DFT results

Calculations on a KBa₃SbTe₂(111̄) slab (space group No. 9) with r2SCAN+rVV10 (remark: may be polar) yield a surface energy of 0.59 J/m².

Calculations on a CsLa₂Y₂Te₅(0001) slab (space group No. 194) (alt. termination) with r2SCAN+rVV10 yield a surface energy of 0.63 J/m².

With DFT-r2SCAN, we obtain for a Th₃Ta₂N₇(102) slab (space group No. 139) a surface energy of 1.30 J/m².

With DFT-r2SCAN, we obtain for an ErScNi(001) slab (space group No. 6) (spin polarization neglected) a surface energy of 1.17 J/m².

Calculations on a Cu₃Ti₂Ta₂O₁₂(100) slab (space group No. 201) with r2SCAN+U (remark: may be polar) yield a surface energy of 1.33 J/m².

Calculations on a ThZrBi(001) slab (space group No. 139) with r2SCAN+rVV10 yield a surface energy of 1.21 J/m².

With DFT-r2SCAN, we obtain for a Sr₁₀Ca₂Ga₄Al₁₀O₃₂Te(100) slab (space group No. 82) (remark: perhaps lowered by a distortion) a surface energy of 1.45 J/m².

Calculations on a Bi₂₅VO₄₀(100) slab (space group No. 5) with DFT-r2SCAN yield a surface energy of 0.55 J/m².

Calculations on a Sr₂BiInS₅(021) slab (space group No. 36) with r2SCAN+rVV10 yield a surface energy of 0.65 J/m².

Calculations on a Na₂Ca₄(O₂)₅(100) slab (space group No. 14) with DFT-r2SCAN yield a surface energy of 0.32 J/m².

With r2SCAN+rVV10, we obtain for a C₁₂As₄N₁₂BrF₃₁(010) slab (space group No. 1) a surface energy of 0.12 J/m².

Calculations on an InSb₂Se₃S₃(0001) slab (space group No. 162) with r2SCAN+rVV10 yield a surface energy of 0.14 J/m².

With DFT-r2SCAN, we obtain for an α-WB(105) slab (space group No. 141) a surface energy of 2.89 J/m².

With DFT-r2SCAN, we obtain for a Co₃Be₂Al(101̄3) slab (space group No. 164) (spin polarization neglected) a surface energy of 2.98 J/m².

With DFT-PBEsol, we obtain for a Ni₇Si(100) slab (space group No. 225) a surface energy of 2.60 J/m².

Calculations on a Sr₁₆Ge₃As₂Te₇(101̄) slab (space group No. 1) with r2SCAN+rVV10 yield a surface energy of 0.68 J/m².